Calculated properties

Crystal; System; Method; Remark; (+1/0) charge transition level above the VBM of GaN [eV]
an N vacancy with added H near the interface of SiO2 on the polar faces of GaN; 5.9 Å into the GaN from interface 2, the N face, (000-1), of GaN against SiO2; HISS; "one site in one model; a metastable level in HSE06; the same calculation in HSE06 missed its lab check"; 2.38